Computed values

- Li3NdBi2 intermetallic in P-3m1, (10-10) surface plane, 4.0 Å film: r²SCAN net magnetization 0.56 μ_B/atom
- CrFe3Ir4 intermetallic in I4/mmm: r²SCAN (remark: doubtful) net magnetization 0.83 μ_B/atom
- IrRhCoNi intermetallic in R3m, (11-20) surface plane, 7.9 Å film: LDA net magnetization 0.60 μ_B/atom
- orthorhombic SmVO3 (001) surface, 8.1 Å film: GGA-PBEsol net magnetization 1.40 μ_B/atom
- strontium iron tantalum oxide Sr2FeTaO6 in P2_1/c, (010) surface plane, 5.6 Å film: r²SCAN (remark: not the ground state) net magnetization 0.50 μ_B/atom
- FePt4 intermetallic in I4/m, (100) surface plane, 12.2 Å film: GGA-PBEsol net magnetization 0.79 μ_B/atom
- strontium ruthenium nickel oxide SrRuNiO6 in P312: HSE net magnetization 0.22 μ_B/atom
- lanthanum cobalt antimonide LaCoSb2 in P4/nmm, (100) surface plane, 10.9 Å film: r²SCAN+rVV10 net magnetization 0.36 μ_B/atom